{"formula": "rubidium uranate", "sg": "#139", "case": "at 300 K", "xc": "DFT (r2SCAN)", "lattice thermal conductivity (a) [W/(m K)]": 4.3, "lattice thermal conductivity (b) [W/(m K)]": 4.3, "lattice thermal conductivity (c) [W/(m K)]": 1.6}
{"formula": "AgB3O5", "sg": "#33", "case": "at 300 K", "xc": "DFT (r2SCAN)", "lattice thermal conductivity (a) [W/(m K)]": 2.1, "lattice thermal conductivity (b) [W/(m K)]": 2.0, "lattice thermal conductivity (c) [W/(m K)]": 2.6}
{"formula": "Ti7SiN8", "sg": "#225", "case": "at 600 K", "xc": "DFT (r2SCAN)", "remark": "metallic, and in good metals electrons carry most of the heat; by r2SCAN, their part is 21 W/(m K) at 300 K; the lattice part leaves out scattering by electrons, so may be too high", "lattice thermal conductivity [W/(m K)]": 8.4, "isotopically pure lattice thermal conductivity [W/(m K)]": 8.5, "lattice thermal conductivity in 100 nm grains [W/(m K)]": 5.4, "lattice thermal diffusivity [mm²/s]": 2.1, "isochoric heat capacity [MJ/(m³ K)]": 4.10, "heat capacity weighted anharmonic linewidth percent of frequency": 6.1}
{"formula": "GaRhS3", "sg": "Pnma", "case": "at 600 K", "xc": "DFT (r2SCAN)", "lattice thermal conductivity (a) [W/(m K)]": 4.5, "lattice thermal conductivity (b) [W/(m K)]": 20, "lattice thermal conductivity (c) [W/(m K)]": 5.0}
{"formula": "Ag3(AsO4)2", "sg": "#14", "case": "at 300 K", "xc": "DFT (r2SCAN)", "lattice thermal conductivity (a) [W/(m K)]": 1.6, "lattice thermal conductivity (b) [W/(m K)]": 1.4, "lattice thermal conductivity (c) [W/(m K)]": 1.8}
{"formula": "Bi2Ge2Te5", "sg": "#160", "case": "at 300 K", "xc": "r²SCAN+rVV10", "lattice thermal conductivity (a) [W/(m K)]": 1.9, "lattice thermal conductivity (b) [W/(m K)]": 1.9, "lattice thermal conductivity (c) [W/(m K)]": 0.37}
{"formula": "AgAu2O4", "sg": "#88", "case": "at 600 K", "xc": "DFT (r2SCAN)", "lattice thermal conductivity (a) [W/(m K)]": 7.0, "lattice thermal conductivity (b) [W/(m K)]": 7.0, "lattice thermal conductivity (c) [W/(m K)]": 7.2}
{"formula": "ceria (CeO2)", "sg": "Fm-3m", "case": "at 600 K", "xc": "DFT (r2SCAN)", "lattice thermal conductivity [W/(m K)]": 6.9, "isotopically pure lattice thermal conductivity [W/(m K)]": 6.9, "lattice thermal conductivity in 100 nm grains [W/(m K)]": 6.0, "lattice thermal diffusivity [mm²/s]": 2.3, "isochoric heat capacity [MJ/(m³ K)]": 2.94, "heat capacity weighted anharmonic linewidth percent of frequency": 5.0}
{"formula": "CsAuPSeS2", "sg": "#12", "case": "at 300 K", "xc": "r²SCAN+rVV10", "lattice thermal conductivity (a) [W/(m K)]": 0.96, "lattice thermal conductivity (b) [W/(m K)]": 0.86, "lattice thermal conductivity (c) [W/(m K)]": 1.9}
{"formula": "CuMnVS4", "sg": "#74", "case": "at 300 K", "xc": "DFT (r2SCAN)", "remark": "metallic, and in good metals electrons carry most of the heat; the lattice part leaves out scattering by electrons, so may be too high", "lattice thermal conductivity [W/(m K)]": 6.8, "isotopically pure lattice thermal conductivity [W/(m K)]": 6.8, "lattice thermal conductivity in 100 nm grains [W/(m K)]": 3.3, "lattice thermal diffusivity [mm²/s]": 3.1, "isochoric heat capacity [MJ/(m³ K)]": 2.17, "heat capacity weighted anharmonic linewidth percent of frequency": 2.2}
{"formula": "ordered Mg0.5Zn0.5S", "sg": "#122", "case": "at 300 K", "xc": "DFT (r2SCAN)", "lattice thermal conductivity (a) [W/(m K)]": 14, "lattice thermal conductivity (b) [W/(m K)]": 14, "lattice thermal conductivity (c) [W/(m K)]": 15}
{"formula": "FePdPt2O6", "sg": "#65", "case": "at 300 K", "xc": "r²SCAN+U", "lattice thermal conductivity [W/(m K)]": 32, "isotopically pure lattice thermal conductivity [W/(m K)]": 33, "lattice thermal conductivity in 100 nm grains [W/(m K)]": 15, "lattice thermal diffusivity [mm²/s]": 12, "isochoric heat capacity [MJ/(m³ K)]": 2.70, "heat capacity weighted anharmonic linewidth percent of frequency": 0.75}
{"formula": "beta-Y2NCl3", "sg": "#12", "case": "at 300 K", "xc": "DFT (r2SCAN)", "lattice thermal conductivity (a) [W/(m K)]": 1.2, "lattice thermal conductivity (b) [W/(m K)]": 7.3, "lattice thermal conductivity (c) [W/(m K)]": 2.2}
{"formula": "BaMg2F6", "sg": "#123", "case": "at 300 K", "xc": "DFT (r2SCAN)", "lattice thermal conductivity [W/(m K)]": 3.8, "isotopically pure lattice thermal conductivity [W/(m K)]": 3.8, "lattice thermal conductivity in 100 nm grains [W/(m K)]": 2.8, "lattice thermal diffusivity [mm²/s]": 1.6, "isochoric heat capacity [MJ/(m³ K)]": 2.45, "heat capacity weighted anharmonic linewidth percent of frequency": 5.0}
{"formula": "LaCr4Se8", "sg": "#166", "case": "at 600 K", "xc": "DFT (r2SCAN)", "remark": "metallic, and in good metals electrons carry most of the heat; the lattice part leaves out scattering by electrons, so may be too high", "lattice thermal conductivity [W/(m K)]": 1.3, "isotopically pure lattice thermal conductivity [W/(m K)]": 1.3, "lattice thermal conductivity in 100 nm grains [W/(m K)]": 1.1, "lattice thermal diffusivity [mm²/s]": 0.79, "isochoric heat capacity [MJ/(m³ K)]": 1.67, "heat capacity weighted anharmonic linewidth percent of frequency": 3.1}
{"formula": "Ca2Al2O5", "sg": "Ima2", "case": "at 600 K", "xc": "DFT (r2SCAN)", "lattice thermal conductivity [W/(m K)]": 3.3, "isotopically pure lattice thermal conductivity [W/(m K)]": 3.3, "lattice thermal conductivity in 100 nm grains [W/(m K)]": 2.9, "lattice thermal diffusivity [mm²/s]": 0.98, "isochoric heat capacity [MJ/(m³ K)]": 3.35, "heat capacity weighted anharmonic linewidth percent of frequency": 7.3}
{"formula": "Co4SnSe8", "sg": "#216", "case": "at 300 K", "xc": "DFT (r2SCAN)", "lattice thermal conductivity [W/(m K)]": 7.3, "isotopically pure lattice thermal conductivity [W/(m K)]": 7.4, "lattice thermal conductivity in 100 nm grains [W/(m K)]": 3.7, "lattice thermal diffusivity [mm²/s]": 4.0, "isochoric heat capacity [MJ/(m³ K)]": 1.84, "heat capacity weighted anharmonic linewidth percent of frequency": 0.82}
{"formula": "MgBe2S3", "sg": "#9", "case": "at 300 K", "xc": "DFT (r2SCAN)", "lattice thermal conductivity [W/(m K)]": 22, "isotopically pure lattice thermal conductivity [W/(m K)]": 23, "lattice thermal conductivity in 100 nm grains [W/(m K)]": 11, "lattice thermal diffusivity [mm²/s]": 11, "isochoric heat capacity [MJ/(m³ K)]": 1.94, "heat capacity weighted anharmonic linewidth percent of frequency": 0.65}
{"formula": "In2Se5", "sg": "#87", "case": "at 600 K", "xc": "r²SCAN+rVV10", "lattice thermal conductivity (a) [W/(m K)]": 1.1, "lattice thermal conductivity (b) [W/(m K)]": 1.1, "lattice thermal conductivity (c) [W/(m K)]": 1.4}
{"formula": "Nb3Si2", "sg": "#127", "case": "at 600 K", "xc": "DFT (r2SCAN)", "remark": "metallic, and in good metals electrons carry most of the heat; by r2SCAN, their part is 16 W/(m K) at 300 K; the lattice part leaves out scattering by electrons, so may be too high", "lattice thermal conductivity [W/(m K)]": 9.4, "isotopically pure lattice thermal conductivity [W/(m K)]": 9.5, "lattice thermal conductivity in 100 nm grains [W/(m K)]": 6.6, "lattice thermal diffusivity [mm²/s]": 3.7, "isochoric heat capacity [MJ/(m³ K)]": 2.52, "heat capacity weighted anharmonic linewidth percent of frequency": 0.93}
{"formula": "CoCr(BO3)2", "sg": "R-3", "case": "at 300 K", "xc": "r²SCAN+U", "lattice thermal conductivity (a) [W/(m K)]": 49, "lattice thermal conductivity (b) [W/(m K)]": 49, "lattice thermal conductivity (c) [W/(m K)]": 42}
{"formula": "Ba2Ho(BO3)2Cl", "sg": "#11", "case": "at 300 K", "xc": "DFT (r2SCAN)", "lattice thermal conductivity [W/(m K)]": 1.4, "isotopically pure lattice thermal conductivity [W/(m K)]": 1.5, "lattice thermal conductivity in 100 nm grains [W/(m K)]": 1.2, "lattice thermal diffusivity [mm²/s]": 0.77, "isochoric heat capacity [MJ/(m³ K)]": 1.88, "heat capacity weighted anharmonic linewidth percent of frequency": 3.7}
{"formula": "OsSbS", "sg": "#14", "case": "at 300 K", "xc": "DFT (r2SCAN)", "lattice thermal conductivity [W/(m K)]": 28, "isotopically pure lattice thermal conductivity [W/(m K)]": 29, "lattice thermal conductivity in 100 nm grains [W/(m K)]": 13, "lattice thermal diffusivity [mm²/s]": 14, "isochoric heat capacity [MJ/(m³ K)]": 1.99, "heat capacity weighted anharmonic linewidth percent of frequency": 0.30}
{"formula": "AgBi2O4", "sg": "#130", "case": "at 600 K", "xc": "DFT (r2SCAN)", "lattice thermal conductivity [W/(m K)]": 2.0, "isotopically pure lattice thermal conductivity [W/(m K)]": 2.0, "lattice thermal conductivity in 100 nm grains [W/(m K)]": 1.7, "lattice thermal diffusivity [mm²/s]": 0.86, "isochoric heat capacity [MJ/(m³ K)]": 2.35, "heat capacity weighted anharmonic linewidth percent of frequency": 6.4}
{"formula": "CuAu-ordered GaSb0.5As0.5", "case": "at 300 K", "xc": "r²SCAN+rVV10", "lattice thermal conductivity (a) [W/(m K)]": 28, "lattice thermal conductivity (b) [W/(m K)]": 28, "lattice thermal conductivity (c) [W/(m K)]": 24}
{"formula": "SnSi2As4", "sg": "#111", "case": "at 300 K", "xc": "DFT (r2SCAN)", "lattice thermal conductivity [W/(m K)]": 12, "isotopically pure lattice thermal conductivity [W/(m K)]": 13, "lattice thermal conductivity in 100 nm grains [W/(m K)]": 6.5, "lattice thermal diffusivity [mm²/s]": 7.8, "isochoric heat capacity [MJ/(m³ K)]": 1.58, "heat capacity weighted anharmonic linewidth percent of frequency": 0.56}
{"formula": "Cu2HgSiSe3S", "sg": "#8", "case": "at 300 K", "xc": "DFT (r2SCAN)", "lattice thermal conductivity [W/(m K)]": 1.2, "isotopically pure lattice thermal conductivity [W/(m K)]": 1.3, "lattice thermal conductivity in 100 nm grains [W/(m K)]": 0.80, "lattice thermal diffusivity [mm²/s]": 0.70, "isochoric heat capacity [MJ/(m³ K)]": 1.77, "heat capacity weighted anharmonic linewidth percent of frequency": 4.1}
{"formula": "BaSrMgAs2", "sg": "#36", "case": "at 300 K", "xc": "r²SCAN+rVV10", "lattice thermal conductivity [W/(m K)]": 2.1, "isotopically pure lattice thermal conductivity [W/(m K)]": 2.1, "lattice thermal conductivity in 100 nm grains [W/(m K)]": 1.4, "lattice thermal diffusivity [mm²/s]": 1.6, "isochoric heat capacity [MJ/(m³ K)]": 1.31, "heat capacity weighted anharmonic linewidth percent of frequency": 1.7}
{"formula": "ordered ZnSn0.5Ge0.5N2", "sg": "#82", "case": "at 300 K", "xc": "DFT (r2SCAN)", "lattice thermal conductivity [W/(m K)]": 46, "isotopically pure lattice thermal conductivity [W/(m K)]": 49, "lattice thermal conductivity in 100 nm grains [W/(m K)]": 15, "lattice thermal diffusivity [mm²/s]": 19, "isochoric heat capacity [MJ/(m³ K)]": 2.46, "heat capacity weighted anharmonic linewidth percent of frequency": 0.62}
{"formula": "YCoTeO6", "sg": "#163", "case": "at 300 K", "xc": "r²SCAN+U", "lattice thermal conductivity (a) [W/(m K)]": 16, "lattice thermal conductivity (b) [W/(m K)]": 16, "lattice thermal conductivity (c) [W/(m K)]": 11}
{"formula": "BaSc2S4", "sg": "#63", "case": "at 300 K", "xc": "DFT (r2SCAN)", "lattice thermal conductivity (a) [W/(m K)]": 3.9, "lattice thermal conductivity (b) [W/(m K)]": 2.1, "lattice thermal conductivity (c) [W/(m K)]": 2.9}
{"formula": "wurtzite beryllia", "sg": "#186", "case": "at 600 K", "xc": "DFT (r2SCAN)", "lattice thermal conductivity [W/(m K)]": 140, "isotopically pure lattice thermal conductivity [W/(m K)]": 140, "lattice thermal conductivity in 100 nm grains [W/(m K)]": 97, "lattice thermal diffusivity [mm²/s]": 29, "isochoric heat capacity [MJ/(m³ K)]": 4.97, "heat capacity weighted anharmonic linewidth percent of frequency": 0.73}